{"formula": "amorphous InGaZnO4 of low density (5.53 g/cm³)", "case": "In atom (bonded to 6 O; 3.75 Å from the defect) at an O vacancy holding one H (charge +1; as H on metal; the missing O was bonded to 1 In and 2 Zn; nearest metals Zn at 1.5 Å, Zn at 1.6 Å, In at 2.5 Å, Ga at 2.9 Å and Zn at 3.4 Å)", "xc": "HSE06 on r2SCAN geometries", "remark": "such values missed their lab check, which had only other elements; a learned potential made the glass", "¹¹⁵In C_Q [MHz]": -183}